Calculated properties

With r²SCAN+rVV10, we obtain for the HF/α-Al2O3(1-102) adsorption system (6.6 molecules nm⁻², initially clean surface) (cell area 1.22 nm²) (remark: from a provisional projection) a mean F-Al ICOHP (added F bonded to 1 Al) of -7.33 eV and a mean F-Al bond order ICOBI (added F bonded to 1 Al) of 0.55.